First-principles data

crystal  symmetry  system  functional  result
Ag2HgGeSe4  I-42m  (100) surface, 5.9 Å film  optPBE-vdW  calculated bandgap 1.1 eV
Sn2WMo2S10 (tin tungsten molybdenum sulfide)  Cm  atomically thin sheet, 1 layer  rVV10  E_vac − E_CBM 5.7 eV
La4IrPdTe2 (lanthanum iridium palladium telluride)  P2/m  neutral Pd-on-Te antisite (PdTe) (site 2 of 2), 32-atom cell  PBEsol  near-Fermi-level density of states (DOS, window half-width ≈ 0.4 eV) 0.611 states/eV per atom
VNbMo2O10 (vanadium niobium molybdenum oxide)  P4mm  neutral interstitial Nb (Nb(i)), 28-atom cell  r²SCAN  near-Fermi-level density of states (DOS, window half-width ≈ 0.4 eV) 0.145 states/eV per atom; spin polarization P close to the Fermi level 28.30 %; total spin moment per cell 2.967 Bohr magnetons; maximum spin magnetic moment on a single atom 1.291 Bohr magnetons